CrGeO3 [Pmma], ferromagnetic configuration | rVV10 | crystal density 4.607 g/cm³ | average distance from each atom to its closest neighbor 1.858 angstrom